Simulation summary

compound & case & method & remark & result \\
\hline
GaF$_3$···(CH$_3$)$_3$CNH$_2$ reactant complex on the gas-phase protonolysis pathway to Ga((CH$_3$)$_3$CNH)F$_2$ + HF & spin singlet & ωB97X-D3(BJ) & - & d(Ga–F) for the bond broken by the reaction 1.77 Å; Mayer bond order of the Ga–F bond broken in the reaction 0.96; d(H–N) for the bond broken by the reaction 1.02 Å; Mayer bond order of the H–N bond broken in the reaction 0.95; Ga-N bond distance (bond that forms during the reaction) 2.03 Å; Ga-N MBO (bond formed on reaction) 0.58 \\
first transition state in the aqueous cleavage of the Ga-N bond of [Ga(OH)3-NH2]⁻ (a cluster model of GaN in an alkali) by F⁻ & 3 further explicit waters, etchant at 1 mol/L, a path on which the metal first binds the new group; at this point: Ga-F forms & B3LYP-D4/C-PCM & continuum solvation is poor at so high a charge & gallium–fluorine separation along the forming bond 2.344 Å \\
reactant complex (RC) for the ligand-exchange reaction PtF$_6$ + Ga(CH$_3$)$_3$ → Pt(CH$_3$)F$_5$ + Ga(CH$_3$)$_2$F in the gas phase & S = 1 & ωB97X-D3(BJ) & - & Ga-F bond distance (bond that forms during the reaction) 2.02 Å; Ga-F MBO (bond formed on reaction) 0.39 \\
GaF$_3$ + H$_2$O$_2$ → Ga(OOH)F$_2$ + HF (gas-phase protonolysis) & - & ωB97X-D3(BJ) & - & distance between the Ga and F atoms of the reacting bond in the first reactant 1.73 Å; Mayer bond order of the reacting Ga-F bond in the first reactant 1.06; Hirshfeld atomic charge on gallium in reactant 1 0.83 e; d(H–O) of the reacting bond in the second reactant 0.97 Å; Mayer bond order of the reacting H-O bond in the second reactant 0.98 \\